Simulation summary

Compound, Space group, Method, Remark, Formation energy [eV per atom]
Sc6RuSe2, No. 189, r2SCAN+rVV10, doubtful: it includes the strain energy of another functional's geometry, -0.95